## tetragonal ordered Ge$_{0.75}$Si$_{0.25}$ (space group P$\bar{4}$m2, #115), -3% biaxial strain in (100), no Poisson relaxation
rVV10 results
remark: without LO-TO splitting
maximum zone-center phonon frequency (no LO-TO splitting): 404 cm-1

## MnFe2Co8Ni (space group Cmm2), -3.6% biaxial strain in the (001) plane
MEAM (force field) results
average volume per atom: 11 A^3/atom